ωB97M-V//PBE0-D3(BJ) gives the gas-phase reaction LaCp3 + NH3 → LaCp2(NH2) + CpH (remark: not checked against measurements; the saddle lies below the separated products; the barrier from the reactants' complex may be much higher) an activation enthalpy at 298 K (one step, from separated reactants) of 93.0 kJ/mol, a Gibbs energy of activation at 298 K and 1 bar (one step, from separated reactants) of 133 kJ/mol, a Gibbs energy of activation at 500 K and 1 bar (one step, from separated reactants) of 161 kJ/mol and a Gibbs energy of activation at 700 K and 1 bar (one step, from separated reactants) of 188 kJ/mol.

rev-vdW-DF2//r2SCAN+rVV10 predicts that the reaction Mo(MeCp)(CO)2(NO) → O* + C8H7MoNO2* (Mo(MeCp)(CO)2(NO) = dicarbonyl(methylcyclopentadienyl)(nitrosyl)molybdenum) at a full inhibitor layer of acetic acid (bound by AcOH → C2H3O2* + ½ H2; 5.6 per nm²) on clean TiN(100) surface (1.78 nm² cell) (remark: not checked against measurements; the top may be a constrained point on the way into the layer) has a transition-state energy (relative to the separated reactants) of 3.57 eV and a shift of the transition-state energy by the inhibitor (inhibited less uninhibited surface, each at its best site) of 5.33 eV.

r2SCAN+rVV10 predicts that In/1T-PtS₂ monolayer with one upper-face S monovacancy (one In atom, no substrate) (where it lands from below) (remark: this method missed its lab check) has a height above the sheet's mid-plane of -3.22 Å.

ωB97M-V//ωB97X-D3(BJ) gives the reaction ReCl(g) → Re(g) + Cl(g) (remark: not checked against measurements; includes a large, rough spin-orbit shift; a ground state's spin is unsure) a bond dissociation energy at 0 K of 3.38 eV.

HSE06-D3(BJ)//r2SCAN+rVV10 gives the etch step *Hf + *OH + HF(g) + H2O(g) → *Hf-F + H2O(g) + H2O(g) (HF turning OH into H2O, with H2O as the proton's relay) on hydroxylated monoclinic HfO2(001), with 7.6 bridging OH per nm² (1.06 nm² cell) (remark: not checked against measurements) a co-adsorption energy of both molecules before reaction (negative if bound) of -1.48 eV, a reaction energy (from the separated reactants to the separated products) of 0.19 eV and a reaction energy (from the separated reactants to the adsorbed products, before desorption) of -1.58 eV.

rev-vdW-DF2//r2SCAN+rVV10 predicts that the reaction Ba(acac)* + F* + Hacac(g) → Ba(acac)2* + HF(g) at a top Ba atom (originally bonded to 7 F) on BaF2(111) (1.48 nm² cell) (remark: not checked against measurements) has a reaction energy of the ligand's uptake of 0.26 eV.

transition-state theory on r2SCAN+rVV10 gives the reaction O-H* + CCTBA → O-Co2(CO)6(C6H10·H)* (CCTBA = dicobalt hexacarbonyl tert-butylacetylene) on amorphous SiO2 with 4.1 OH per nm² (1.45 nm² cell, gas at 10 Pa) (remark: this method missed its lab check on sticking probabilities; one patch of a glass that a learned potential made; the adsorbed and transition states count from slightly different forms of the surface; the reference surface relaxed to a lower form; the slab has a lower form; with estimated vibrations) a log10 of the prefactor of the reaction from the adsorbed state in s⁻¹ (250 °C) of 12.3 and a log10 of the rate constant of the reaction from the adsorbed state in s⁻¹ (250 °C) of -1.3.

LAK on r2SCAN geometries predicts that a Zn atom (neighbours O at 1.91, 1.91 and 2.06 Å; nearest metal Ga at 2.88 Å; 1.98 Å from the defect) at an O vacancy (charge +1; the missing O was bonded to 1 In, 1 Ga and 2 Zn; nearest metals Ga at 1.9 Å, Zn at 2.0 Å, Zn at 2.3 Å, In at 2.8 Å and Ga at 3.5 Å) in amorphous In-Ga-Zn oxide (In:Ga:Zn = 1:3:6) (remark: a learned potential made the glass; this form is never the stable one in HSE06) has a net s spin on the atom (in its PAW sphere) of 0.033 electrons, a net p spin on the atom (in its PAW sphere) of 0.040 electrons and a net d spin on the atom (in its PAW sphere) of 0.010 electrons.

optB88-vdW//rev-vdW-DF2 gives the reaction Mo(PhEt)* → Mo* + PhEt* on Mo(110) (PhEt: ethylbenzene) (remark: this method puts whole depositions too far uphill) a reaction energy (each species adsorbed separately) of -0.04 eV.

ωB97M-V//r2SCAN+rVV10 gives the reaction Zn* + MoF6(g) → [1 Mo in Zn's place, with 4 F adsorbed]* + ZnF2(g) at a top Zn atom (originally bonded to 3 O) on bare (101̄0) surface of wurtzite ZnO (1.34 nm² cell) (remark: not checked against measurements) a reaction energy of the conversion of -1.90 eV.

ωB97M-V/C-PCM//B3LYP-D4 predicts that the aqueous cleavage of the Si-Si bond of Si(SiH3)2(OH)-SiH3 (a cluster model of silicon) by HF (6 further explicit waters, etchant at 1 mol/L, associative path) (remark: this method missed its lab check; the change with temperature is unreliable) has a log10 of the Eyring rate per bond in s⁻¹ (80 °C, 1 mol/L of etchant) of -4.5.

r2SCAN+rVV10 predicts that a stack of MoSe2, MoSe2 and WSe2 (bottom to top) in AbA BcB AbA stacking (sites lettered from the bottom, anions in capitals, strained to a common lattice) (remark: not checked against measurements) has a lattice constant of 3.303 Å, a biaxial strain of the MoSe2 layer of 0.01 %, a biaxial strain of the WSe2 layer of -0.02 %, an interlayer binding energy (per interface) of 21.62 meV/Å², an electrostatic potential step (vacuum above minus below) of 35.1 mV and an out-of-plane 2D polarization (positive upward) of 0.311 pC/m.

PBEsol ΔSCF on r2SCAN+rVV10 geometries predicts that an N atom (in a molecule with no bond to the surface; bonded to H and 2 C; donating an H bond to O) of intact adsorbed pyrrole on a-Al₂O₃ with OH coverage of 7.2 nm⁻² (coverage 0.90 per nm²) (remark: one small patch, and a learned potential made the glass; the surface is metastable, as it has a lower form; a bond of the surface opens) has a core-level N 1s binding energy (from the vacuum level of the adsorbate-free surface, calibrated to one measured line) of 404.80 eV.

r2SCAN + Boltzmann transport with a constant relaxation time gives Cu₂P₂Zr (space group P3̄m1) (r2SCAN structure) (remark: this method missed its lab check on Hall coefficients for a constant mean free path; the mean Hall coefficient's sign depends on the scattering that is assumed) an ordinary weak-field Hall coefficient at 295 K (negative if electron-like) (field along a) of -4.51 ×10⁻¹⁰ m³/C, an ordinary weak-field Hall coefficient at 295 K (negative if electron-like) (field along c) of 22.1 ×10⁻¹⁰ m³/C and an ordinary weak-field Hall coefficient at 295 K (negative if electron-like) (averaged over directions) of 4.36 ×10⁻¹⁰ m³/C.

B3LYP-D4/C-PCM gives the first transition state in the aqueous cleavage of the Si-N bond of Si(OH)-NH at a corner of the cage Si4(NH)6, whose other corners bear H (a cluster model of silicon nitride) by OH⁻ (3 further explicit waters, etchant at 1 mol/L, associative path; at this point: Si-O forms and H transfer) a Si-N distance (bond to the leaving group) of 1.761 Å, a magnitude of the imaginary frequency of 196 cm-1, a Si-O distance (forming bond) of 2.431 Å and an angle between the forming bond and the bond to the leaving group of 83 degrees.

ωB97M-V//ωB97X-D3(BJ) predicts that the gas-phase ion-pair formation e⁻ + InMe3(CO) → InMe3⁻ + CO⁺ + e⁻ (remark: not checked against measurements) has a thermochemical threshold energy at 0 K of 14.17 eV.